Calculated properties

NiPdCu2 (P4/mmm, no. 123) | GGA-PBEsol | enthalpy of formation -0.01 eV atom⁻¹
SrI2 (P42/nmc) | r²SCAN | enthalpy of formation -1.90 eV atom⁻¹; vs observed: SrI2 (Pbca): formation enthalpy = -1.928 eV/atom (298 K)